DFT (PBE) gives BaPbPt (space group P-6m2, No. 187) a computed band gap of 0.00 eV.
PBE0 predicts that LiNaNbO6Ta (space group R3, No. 146) has a computed band gap of 5.45 eV.
r2SCAN meta-GGA gives BeSiZr (space group P63/mmc, No. 194) a computed band gap of 0.00 eV.
HSE06@PBE gives Al2BIn3N6 (space group P3m1, No. 156) a computed band gap of 1.65 eV.
DFT (PBE) predicts that Al2As2Sc2TaV (space group Pm, No. 6) (at 3 GPa) has a computed band gap of 0.00 eV.
DFT (PBE) gives Mn3Fe3GaSi (space group R3m) (+1.5% uniaxial strain along [0001]) (remark: doubtful) a computed band gap of 0.00 eV.
DFT (PBEsol) gives Ni4GeSn (space group P-6m2) (at 2.5 GPa) a computed band gap of 0.00 eV.
PBE+rVV10L gives AsIn3Sb2 (space group Imm2, No. 44) a computed band gap of 0.00 eV.
DFT-LDA predicts that MnNbCl6 (space group P-31m) (on the lattice of MnNbBr6) has a computed band gap of 0.00 eV.
DFT-LDA predicts that AlGaTi2 (space group P4/mmm, No. 123) (+0.75% biaxial strain in the (001) plane) has a computed band gap of 0.00 eV.
r2SCAN+D3(BJ) predicts that HgSe (space group P3121) (on the lattice of HgS) has a computed band gap of 0.00 eV. When unstrained HgSe (F-43m) is measured, the band gap is 0.0 eV (zero-gap material).
HSE03 gives BaCaTi2O6 (space group I-42m) (+3.6% biaxial strain in the (100) plane) a computed band gap of 3.12 eV.
HSE06@PBE predicts that Cd3F8Sr (space group Pm-3m, No. 221) (at 8 GPa) has a computed band gap of 5.82 eV.
DFT (PBE) gives Al2O6SrZr (space group R32, No. 155) (at 6 GPa) a computed band gap of 3.57 eV.
TPSS gives lead zirconium oxide (space group P4mm, No. 99) a computed band gap of 2.20 eV.
GW (G0W0 from PBE) predicts that half-Heusler PtSnTi (-3% biaxial strain in the (001) plane) has a computed band gap of 0.98 eV.
LDA+SOC gives AgCl2Na (space group P4/mmm, No. 123) a computed band gap of 1.00 eV.
DFT (PBEsol) predicts that Fe2O6RuSc (space group R3, No. 146) (+2.25% shear strain between [0001] and [11-20]) has a computed band gap of 0.00 eV.
DFT-LDA predicts that half-Heusler hafnium nickel stannide (-3% uniaxial strain along [111]) has a computed band gap of 0.17 eV. When HfNiSn (half-Heusler, F-43m) is measured, the band gap is 0.22 eV (approximate, undoped).
DFT-LDA gives Cl3PY2 (space group P4/mmm, No. 123) (+3% uniaxial strain along [110]) a computed band gap of 0.00 eV.
DFT (PBEsol) predicts that BeO2Zn (space group P3m1, No. 156) has a computed band gap of 1.05 eV.
r2SCAN meta-GGA predicts that yttrium orthotantalate (space group P-4m2, No. 115) has a computed band gap of 2.86 eV. In experiments on YTaO4 (phase not stated), the optical gap is 5.2 eV (luminescence excitation spectrum).
DFT-LDA predicts that C4GePb5 (space group R3m, No. 160) (at 5 GPa) has a computed band gap of 0.00 eV.
r2SCAN meta-GGA gives C5Ge5SiSn (space group Pm, No. 6) (+0.5% uniaxial strain along [010]) a computed band gap of 0.00 eV.